- Y2PTe2Se (space group P-3m1): PBE DOS near EF (about ±0.2 eV) 1.182 states/eV per atom
- ZrSeTe, sheet, -1% biaxial strain in its plane: PBE mean nearest-neighbour distance 2.760 Å, distance between the outermost atomic planes 3.405 Å, min. Zr–1NN distance 2.679 Å, longest Zr bond length in the first coordination shell 2.922 Å
- HgBe3S2Se2 (space group Pmm2), (010) biaxial strain, ε = +2%: r²SCAN+SOC (remark: doubtful) hole conductivity effective mass (directional harmonic mean) 0.689 m_e
- HgAg3 (space group Pm-3m): LDA DOS near EF (about ±0.2 eV) 0.252 states/eV per atom, mean carrier speed at the Fermi energy 13.30 10⁵ m/s, Hill-averaged shear modulus GH 30.47 GPa, Hill-averaged Young's modulus 84.67 GPa, elastic stiffness c11 149.2 GPa, elastic stiffness c12 116.9 GPa
- Sr2HfSnO6 (space group I4/m): AM05 computed direct band gap 4.169 eV
- HfNbCSi (space group R3m): PBEsol calculated density 8.912 g/cc, mean nearest-neighbour distance 2.336 Å, unit-cell parameter a 3.176 Å, unit cell dimension c 19.93 Å, average Hf-site bond length (3 nearest neighbors) 2.225 Å
- Zr3TiFe8 (space group R3m): PBE average volume per atom 14.1 Å³ per atom
- YScGaN3 (space group Imm2): MACE-MPA-0+D3(BJ) (machine-learned potential) average volume per atom 11.8 Å³ per atom
- TaNb2VO10 (space group Pm), uniaxial strain ε = +2.4% along [010]: HSE06 computed energy band gap 2.73 eV
- ZrMoSe5 (space group Pm), at 2.5 GPa: TPSS (remark: doubtful: the cells may differ in a second way, such as a distortion that only some of them made, so their differences needn't come from the stated change) DOS near EF (about ±0.4 eV) 0.467 states/eV per atom
- CdSiCS (space group P3m1), uniaxial strain ε = -1% along [0001]: r2SCAN hole conductivity effective mass (directional harmonic mean) 0.502 m_e
- Zr3HfO8 (space group P-4m2), +1% biaxial strain in the (001) plane: PBEsol strain energy 3.627 meV/atom, half-trace of the in-plane stress tensor (compression negative) 5.618 GPa